As measured, SiS2 (Ibam) has a formation enthalpy of -250.6 kJ/mol (298 K). Calculations on orthorhombic silicon(IV) sulfide (SiS2) (Pna21, #33) with r2SCAN meta-GGA yield a ΔEf of -0.7 eV per atom.
Calculations on cubic intermetallic IrRhZnSn (F-43m, #216) with MACE-MPA-0 (machine-learned potential) yield a ΔEf of -0.3 eV per atom.
With r2SCAN+D3(BJ)-ATM, we obtain for an atomically thin sheet of monoclinic Ga4TeSeS2 (Pm, #6) (layer number N = 1) a ΔEf of -0.6 eV per atom.
With DFT-LDA, we obtain for triclinic CaAsSe3 (P1, #1) (remark: doubtful: it includes the strain energy of another functional's geometry) a ΔEf of -0.8 eV per atom.
With GGA-PBEsol, we obtain for orthorhombic calcium silver nitride (Ca2AgN) (Cmcm, #63) a ΔEf of -0.7 eV per atom.
With HSE06 hybrid DFT, we obtain for AuSn5P4 (I4/mmm) (remark: doubtful: it includes the strain energy of another functional's geometry) a ΔEf of 0.0 eV per atom.
With r2SCAN meta-GGA, we obtain for cubic lithium beryllium tin germanide (Li8Be4Sn3Ge) (P-43m, #215) a ΔEf of -0.2 eV per atom.
Calculations on rhombohedral strontium gold silicide (SrAu6Si) (R-3m, #166) with PET-MAD-S 1.6 (machine-learned potential) yield a ΔEf of -0.3 eV per atom.